Simulation summary

[HSE06] Al₅GaP₅As [Pmm2], +6.75% shear strain between [001] and [010]: calculated band gap E_g = 1.72 eV
[evGW0@r2SCAN] AuInSnTe₄ [I-4]: calculated band gap E_g = 0.90 eV
[SCAN] YP (yttrium monophosphide) [Cmcm]: calculated band gap E_g = 0.00 eV; vs measured: YP (Fm-3m): band gap 1.0 eV
[HSE06] Ag₂FeSe₂O₆ [R-3m] (remark: not the ground state; doubtful): calculated band gap E_g = 1.54 eV